Within r²SCAN, La2MgAu3Zn4 [P-4m2, No. 115] is found to have a ΔHf of -0.56 eV atom⁻¹.

La2NiPd3Ge4 [P-4m2, No. 115] was studied in r²SCAN, where its ΔHf equals -0.81 eV atom⁻¹.

NaBa3RhO6 [R-3c] was studied in r²SCAN, where its ΔHf equals -2.20 eV atom⁻¹.

Within r2SCAN+rVV10, KAg3TiS4 [P-43m, No. 215] is found to have a ΔHf of -0.84 eV atom⁻¹.

Within r²SCAN, IrCu3Al6 [P3m1, No. 156] is found to have a ΔHf of -0.45 eV atom⁻¹.

Within r²SCAN, Mg2Ag3Al [Cmcm, No. 63] is found to have a ΔHf of -0.10 eV atom⁻¹.

Mg5InSn3 [P6_3/mcm, No. 193] was studied in r²SCAN, where its ΔHf equals -0.09 eV atom⁻¹.

Tl5LaS4 [C2/m, No. 12] was studied in r2SCAN+rVV10, where its ΔHf equals -0.93 eV atom⁻¹.

Within r2SCAN+rVV10, Na2PuSe3 [C2/m, No. 12] is found to have a ΔHf of -1.54 eV atom⁻¹.

When La2WO6 (phase not stated) is measured, the formation enthalpy is -2807 kJ/mol. Within r²SCAN, β-La2WO6 [P212121] is found to have a ΔHf of -3.27 eV atom⁻¹.

Fr5PaO5 [C2/m, No. 12] was studied in r2SCAN+rVV10, where its ΔHf equals -2.14 eV atom⁻¹.

Within r2SCAN+rVV10, Cs3KCu2Cl6 [P-3m1, No. 164] is found to have a ΔHf of -1.67 eV atom⁻¹.

Within r²SCAN, LaPtAg [Pnma, No. 62] is found to have a ΔHf of -0.85 eV atom⁻¹.

Within r2SCAN+U, SrLa3Cr4O12 [Cm, No. 8] is found to have a ΔHf of -3.06 eV atom⁻¹.

Within r²SCAN, Na2PaTi2S6 [C2/m, No. 12] is found to have a ΔHf of -1.68 eV atom⁻¹.

ScCoCu [Imma] was studied in r²SCAN, where its ΔHf equals -0.22 eV atom⁻¹.

CuZnSb2 [Amm2, No. 38] was studied in r²SCAN, where its ΔHf equals 0.06 eV atom⁻¹.

SrMgGe3 [Cmcm] was studied in r²SCAN, where its ΔHf equals -0.35 eV atom⁻¹.

Within r²SCAN, CuSn4 [P4/mmm, No. 123] is found to have a ΔHf of 0.13 eV atom⁻¹.

Within r2SCAN+rVV10, YScBr6 [C2, No. 5] is found to have a ΔHf of -2.04 eV atom⁻¹.

Within r²SCAN, CrRu5Ir6 [Cmmm] is found to have a ΔHf of -0.07 eV atom⁻¹.

Within r2SCAN+U, Li4CoPtO6 [C2, No. 5] is found to have a ΔHf of -1.62 eV atom⁻¹.

TiPtCuIn [F-43m, No. 216] was studied in r²SCAN, where its ΔHf equals -0.53 eV atom⁻¹.

Within r²SCAN, Ca3NiGe3 [C2/m] is found to have a ΔHf of -0.67 eV atom⁻¹.